Computed values

Ag3Al (space group Cmmm, No. 65) by vdW-DF-cx → cell volume per atom 16.4 A^3/atom
B5N2P2As (space group I-4m2) by BEEF-vdW → cell volume per atom 9.8 A^3/atom